First-principles data

When Zn2SSe (space group P-4m2) is calculated with PET-MAD-S 1.6 (machine-learned potential), the lowest optical phonon at the zone centre (negative if imaginary) is 84.36 cm⁻¹.